First-principles data

Compound  Case  Functional  Remark  Layer-8-to-layer-3 segregation energy, negative if favored [eV]
H-covered diamond (111) surface  neutral S atom on C's site, 0.88 nm² simulation cell  HSE06-D3(BJ)//r²SCAN+rVV10  r2SCAN+rVV10 missed its lab check; a carrier lies partly on the slab's underside; its electronic state is in doubt; the dopant has lost some of that site's bonds  -1.82